At the r²SCAN+rVV10 level, AuRbGeSe3 [C2/m] shows a Bader partial charge averaged over Rb sites of 0.84 e, a Bader partial charge averaged over Au sites of -0.09 e, a Bader partial charge averaged over Ge sites of 1.02 e and a Bader partial charge averaged over Se sites of -0.59 e.
At the DFT-r2SCAN level, Gd3VO7 [C2221] shows a Bader partial charge averaged over Gd sites of 2.15 e, a Bader partial charge averaged over V sites of 2.39 e and a Bader partial charge averaged over O sites of -1.26 e.
According to DFT-r2SCAN, MgRaPH [P3m1] has a Bader partial charge averaged over Ra sites of 1.40 e, a Bader partial charge averaged over Mg sites of 1.58 e, a Bader partial charge averaged over P sites of -2.18 e and a Bader partial charge averaged over H sites of -0.80 e.
According to DFT-r2SCAN, Co5TiSc4 [P4/mmm] has a Bader partial charge averaged over Sc sites of 1.42 e, a Bader partial charge averaged over Ti sites of 1.30 e and a Bader partial charge averaged over Co sites of -1.40 e.
At the r²SCAN+U level, Cr9Ga3BaO19 [P6_3mc] shows a Bader partial charge averaged over Ba sites of 1.61 e, a Bader partial charge averaged over Ga sites of 1.94 e, a Bader partial charge averaged over Cr sites of 1.86 e and a Bader partial charge averaged over O sites of -1.27 e.
According to r²SCAN+rVV10, Ca4BiSbS [Cmcm] has a Bader partial charge averaged over Ca sites of 1.43 e, a Bader partial charge averaged over Bi sites of -2.04 e, a Bader partial charge averaged over Sb sites of -2.09 e and a Bader partial charge averaged over S sites of -1.58 e.
According to DFT-r2SCAN, Al3Y3Ge2 [Cmcm] has a Bader partial charge averaged over Y sites of 1.53 e and a Bader partial charge averaged over Ge sites of -2.43 e.
At the r²SCAN+U level, PuCo2CsCl8 [R32] shows a Bader partial charge averaged over Cs sites of 0.90 e, a Bader partial charge averaged over Co sites of 1.23 e, a Bader partial charge averaged over Pu sites of 2.10 e and a Bader partial charge averaged over Cl sites of -0.68 e.
According to r²SCAN+rVV10, Cr4AlAgTe8 [F-43m] has a Bader partial charge averaged over Ag sites of 0.13 e, a Bader partial charge averaged over Al sites of 1.95 e, a Bader partial charge averaged over Cr sites of 1.02 e and a Bader partial charge averaged over Te sites of -0.77 e.
According to DFT-r2SCAN, Al5RhSc6 [Cmmm] has a Bader partial charge averaged over Sc sites of 1.37 e, a Bader partial charge averaged over Rh sites of -2.16 e and a Bader partial charge averaged over Al sites of -1.21 e.
At the r²SCAN+rVV10 level, Na2TiO6H6 [R-3] shows a Bader partial charge averaged over Na sites of 0.88 e, a Bader partial charge averaged over Ti sites of 2.41 e, a Bader partial charge averaged over O sites of -1.27 e and a Bader partial charge averaged over H sites of 0.58 e.
According to r²SCAN+U+rVV10, FeRb3Br5 [Ibam] has a Bader partial charge averaged over Rb sites of 0.85 e, a Bader partial charge averaged over Fe sites of 1.18 e and a Bader partial charge averaged over Br sites of -0.75 e.
According to DFT-r2SCAN, CrAlIn2Se6 [C2/c] has a Bader partial charge averaged over In sites of 1.17 e, a Bader partial charge averaged over Al sites of 2.23 e, a Bader partial charge averaged over Cr sites of 1.28 e and a Bader partial charge averaged over Se sites of -0.97 e.
According to r²SCAN+rVV10, boyleite (ZnSO4·4H2O) has a Bader partial charge averaged over Zn sites of 1.47 e, a Bader partial charge averaged over H sites of 0.64 e, a Bader partial charge averaged over S sites of 4.07 e and a Bader partial charge averaged over O sites of -1.33 e.
According to DFT-r2SCAN, SnAuMgLa [F-43m] has a Bader partial charge averaged over La sites of 1.44 e, a Bader partial charge averaged over Mg sites of 1.49 e, a Bader partial charge averaged over Au sites of -1.44 e and a Bader partial charge averaged over Sn sites of -1.49 e.
At the r²SCAN+rVV10 level, Bi3Sr4Ba2O2 [I4/mmm] shows a Bader partial charge averaged over Ba sites of 1.31 e, a Bader partial charge averaged over Sr sites of 1.41 e, a Bader partial charge averaged over Bi sites of -1.74 e and a Bader partial charge averaged over O sites of -1.52 e.
At the DFT-r2SCAN level, GaCu6Mn [P-6m2] shows a Bader partial charge averaged over Mn sites of 0.68 e, a Bader partial charge averaged over Cu sites of -0.16 e and a Bader partial charge averaged over Ga sites of 0.27 e.
At the r²SCAN+rVV10 level, La5GeBi4 [I4/m] shows a Bader partial charge averaged over La sites of 1.53 e, a Bader partial charge averaged over Ge sites of -1.70 e and a Bader partial charge averaged over Bi sites of -1.49 e.
According to DFT-r2SCAN, elpasolite YNaRb2F6 [Fm-3m] has a Bader partial charge averaged over Rb sites of 0.91 e, a Bader partial charge averaged over Na sites of 0.90 e, a Bader partial charge averaged over Y sites of 2.34 e and a Bader partial charge averaged over F sites of -0.84 e.
According to r²SCAN+rVV10, GaZn2NaCl6 [C2/c] has a Bader partial charge averaged over Na sites of 0.89 e, a Bader partial charge averaged over Zn sites of 1.19 e, a Bader partial charge averaged over Ga sites of 0.76 e and a Bader partial charge averaged over Cl sites of -0.67 e.
At the DFT-r2SCAN level, TiSbS2 [C2/c] shows a Bader partial charge averaged over Ti sites of 1.74 e, a Bader partial charge averaged over Sb sites of 0.40 e and a Bader partial charge averaged over S sites of -1.07 e.
At the r²SCAN+rVV10 level, C18H16Cl4N2O2 [P-1] shows a Bader partial charge averaged over C sites of 0.17 e, a Bader partial charge averaged over H sites of 0.12 e, a Bader partial charge averaged over O sites of -1.20 e, a Bader partial charge averaged over N sites of -0.85 e and a Bader partial charge averaged over Cl sites of -0.23 e.
At the r²SCAN+U level, PuAgTlCl6 [P-31c] shows a Bader partial charge averaged over Tl sites of 0.82 e, a Bader partial charge averaged over Ag sites of 0.65 e, a Bader partial charge averaged over Pu sites of 2.30 e and a Bader partial charge averaged over Cl sites of -0.63 e.
According to DFT-r2SCAN, Al3Pd12Hf [P4/mmm] has a Bader partial charge averaged over Hf sites of 1.86 e, a Bader partial charge averaged over Pd sites of -0.58 e and a Bader partial charge averaged over Al sites of 1.70 e.
According to DFT-r2SCAN, Th2Ni17-type Fe17Lu2 [P6_3/mmc] has a Bader partial charge averaged over Lu sites of 1.61 e and a Bader partial charge averaged over Fe sites of -0.19 e.
At the DFT-r2SCAN level, TiRhSr2O6 [Fm-3m] shows a Bader partial charge averaged over Sr sites of 1.64 e, a Bader partial charge averaged over Rh sites of 1.66 e, a Bader partial charge averaged over Ti sites of 2.30 e and a Bader partial charge averaged over O sites of -1.21 e.
According to r²SCAN+U, VAlY2O6 [P2_1/c] has a Bader partial charge averaged over Y sites of 2.23 e, a Bader partial charge averaged over Al sites of 2.59 e, a Bader partial charge averaged over V sites of 1.92 e and a Bader partial charge averaged over O sites of -1.50 e.
At the r²SCAN+rVV10 level, Y2CuInSe4 [Cmcm] shows a Bader partial charge averaged over Y sites of 1.94 e, a Bader partial charge averaged over Cu sites of 0.32 e, a Bader partial charge averaged over In sites of 0.69 e and a Bader partial charge averaged over Se sites of -1.22 e.
According to r²SCAN+rVV10, Ag3BrCl2 [Cc] has a Bader partial charge averaged over Ag sites of 0.55 e, a Bader partial charge averaged over Br sites of -0.48 e and a Bader partial charge averaged over Cl sites of -0.59 e.
At the r²SCAN+rVV10 level, C32H36Br2N4 [P-1] shows a Bader partial charge averaged over C sites of 0.12 e, a Bader partial charge averaged over H sites of 0.05 e, a Bader partial charge averaged over N sites of -1.31 e and a Bader partial charge averaged over Br sites of -0.07 e.
At the DFT-r2SCAN level, RhAg4F7 [C2/m] shows a Bader partial charge averaged over Ag sites of 0.77 e, a Bader partial charge averaged over Rh sites of 1.67 e and a Bader partial charge averaged over F sites of -0.68 e.
According to r²SCAN+rVV10, RbH2Cl [Pmmn] has a Bader partial charge averaged over Rb sites of 0.86 e, a Bader partial charge averaged over H sites of -0.01 e and a Bader partial charge averaged over Cl sites of -0.85 e.